{"compound": "HfZr14Nb", "space_group": "Amm2", "method": "r2SCAN", "dNN(Zr–Nb) [Å]": 3.12, "dNN(Hf–Zr) [Å]": 3.15, "NN Zr–Zr separation [Å]": 3.15}
{"compound": "CeY2PuO8", "space_group": "Pmmm", "method": "r2SCAN", "dNN(Pu–O) [Å]": 2.14, "dNN(Ce–O) [Å]": 2.32, "dNN(Y–O) [Å]": 2.32}
{"compound": "MgZnSn", "space_group": "F-43m", "method": "r2SCAN", "dNN(Mg–Zn) [Å]": 2.76, "dNN(Zn–Sn) [Å]": 2.76}
{"compound": "Ca2Pt2GaSn3", "space_group": "Cm", "method": "r2SCAN", "dNN(Pt–Ga) [Å]": 2.64, "dNN(Pt–Sn) [Å]": 2.73, "dNN(Ca–Pt) [Å]": 2.97}
{"compound": "L10 PdPt", "space_group": "P4/mmm", "method": "r2SCAN", "NN Pd–Pd separation [Å]": 2.77, "NN Pt–Pt separation [Å]": 2.77}
{"compound": "Ni5SnAs2", "space_group": "Immm", "method": "r2SCAN", "dNN(Ni–As) [Å]": 2.32, "dNN(Ni–Sn) [Å]": 2.60}
{"compound": "Ca5Pt2Sn", "space_group": "I4/mcm", "method": "r2SCAN", "NN Pt–Pt separation [Å]": 2.75, "dNN(Ca–Pt) [Å]": 2.97, "dNN(Ca–Sn) [Å]": 3.35}
{"compound": "La3AgGa3Ge2", "space_group": "P-62m", "method": "r2SCAN", "dNN(Ag–Ga) [Å]": 2.81, "dNN(Ga–Ge) [Å]": 2.90, "dNN(La–Ag) [Å]": 3.04}
{"compound": "PtCu12Au3", "space_group": "P4/mmm", "method": "r2SCAN", "NN Cu–Cu separation [Å]": 2.59, "dNN(Pt–Cu) [Å]": 2.59, "dNN(Cu–Au) [Å]": 2.64}
{"compound": "YAu2In3", "space_group": "Pmc21", "method": "r2SCAN", "dNN(Au–In) [Å]": 2.70, "dNN(Y–Au) [Å]": 3.06}
{"compound": "RbCrI3", "space_group": "C2/c", "method": "r²SCAN+U+rVV10", "dNN(Cr–I) [Å]": 2.76, "dNN(Rb–I) [Å]": 3.63}
{"compound": "La10Os2I15", "space_group": "P-1", "method": "r²SCAN+rVV10", "dNN(La–Os) [Å]": 2.74, "dNN(La–I) [Å]": 3.21}